First-principles data

compound	case	method	remark	transition level above valence band of orthorhombic HfO2 (+1/-1) [eV]
O vacancy plus H close to the interface between orthorhombic-phase HfO2(100) and amorphous SiO2	0.7 Å deep in the o-phase HfO2, relative to interface 1	HISS	one site in one model; the same calculation in HSE06 missed its lab check	6.29